First-principles data

| formula | measured | functional | remark | formation energy from the elements [eV per atom] |
|---|---|---|---|---|
| β-PbF<sub>2</sub> | formation enthalpy = -675.99 kJ/mol (beta, 298.15 K) | LDA | doubtful: it includes the strain energy of another functional's geometry | -2.48 |